DFT results

Formula	Symmetry	Case	Theory	Total spin magnetic moment of the cell [Bohr magnetons]	Maximum local spin moment [Bohr magnetons]
KNbO3	Amm2	neutral O vacancy (6-fold site), 30-atom cell	DFT (LDA)	0.001	0.000